Computed values

Ziman's formula (on r2SCAN's electron-phonon coupling, with PBEsol's spin-orbit correction) predicts that rock-salt SbY has a r2SCAN phonon-limited temperature coefficient of resistivity α at 300 K with any correction for spin-orbit coupling of 0.359 % per K.
HSE06+D3 gives AsLi3 (P63/mmc, hexagonal) a calculated E_gap of 1.01 eV.
DFT (r2SCAN) gives TlGaCl4 (Pnma) a calculated density of 3.84 g/cm³, a decomposition energy (negative if stable) of -76 meV atom⁻¹ and an energy of cohesion of 3.05 eV atom⁻¹.
hybrid DFT (HSE06) gives GeHLaZn (P3m1, trigonal) a minimum direct CB1–CB2 splitting near the CBM (HSE06, up to 5 eV) of 1.30 eV.
an optimally tuned hybrid with spin-orbit coupling predicts that Li2SiSrTe4 (I-42m, tetragonal) has a calculated E_gap of 1.80 eV.
DFT (r2SCAN) gives the (10-10) facet of N4Sc3Ta (P63/mmc, hexagonal) an E_surf of 2.03 J m-2.
HSE06, with r2SCAN's spin-orbit correction gives HgMgTe2 (R3m, rhombohedral) a calculated energy gap of the photodiode's absorbing layer of 0.75 eV.
DFT (r2SCAN) predicts that Ga3GdNi (I4mm, tetragonal) has an elastic shear modulus of 47 GPa and a Young's modulus of 122 GPa.
r2SCAN+rVV10 predicts that AsSc3Te3 (P21/m, monoclinic) has a net magnetic moment μ of 0.00 μ_B/atom.
DFT (r2SCAN) predicts that B2CrO6Sc (R-3, rhombohedral) (remark: the magnetic order is undecided) has a net magnetic moment μ of 0.30 μ_B/atom.
r2SCAN+U predicts that BaCu(AsO4)F (P212121) (remark: without scattering by spins) has an a-axis lattice thermal conductivity κ_lat at 300 K (r2SCAN+U, phonon BTE) of 1.05 W m-1 K-1, a lattice thermal conductivity along the b axis at 300 K (BTE, r2SCAN+U) of 1.55 W m-1 K-1, a κ_ph ∥ c (300 K, BTE, r2SCAN with Hubbard U) of 1.62 W m-1 K-1, a maximum directional κ_L at 300 K from the r2SCAN+U phonon Boltzmann transport equation of 1.62 W m-1 K-1 and a κ_l,avg (300 K, isotopically pure, BTE, r²SCAN+U) of 1.41 W m-1 K-1.
DFT (r2SCAN) gives Ba2HfIrO6 (Fm-3m) a calculated density of 9.00 g/cm³, a decomposition energy (negative if stable) of 11 meV atom⁻¹, an energy of cohesion of 6.21 eV atom⁻¹ and an electronic DOS g(E_F) of 0.36 per eV per atom.
a learned potential, in random cells that it relaxed and DFT didn't predicts that Al5FeNi (Cmcm, orthorhombic) (pair: Fe Ni) has a MLFF-predicted energy of ordering for MLFF-relaxed structures not relaxed in DFT of 20 meV atom⁻¹.
DFT (r2SCAN) gives ZnBeO2 (Pna21) (temperature: 300) a r2SCAN-BTE phonon thermal conductivity at 300 K, maximised over all directions of 24.08 W m-1 K-1, a κ_L (avg., isotopically pure, 300 K, r2SCAN-BTE) of 24.06 W m-1 K-1, a 4-phonon to total scattering rate ratio for heat-carrying modes (phonon BTE, r2SCAN, 300 K) of 4.0 %, a mean free path above which phonons carry half of the heat at 300 K (Boltzmann transport, r²SCAN) of 201.9 nm, a r2SCAN phonon thermal conductivity in the a direction at 300 K from Boltzmann transport theory of 20.73 W m-1 K-1 and a b-axis lattice thermal conductivity at 300 K from the Boltzmann transport equation with r2SCAN of 23.94 W m-1 K-1.
DFT (r2SCAN) predicts that AlHf3O (Cmcm, orthorhombic) has a heat of formation of -1.31 eV atom⁻¹.
r2SCAN+rVV10 gives La3SiTe2 (Fddd, orthorhombic) a heat of formation of -1.58 eV atom⁻¹.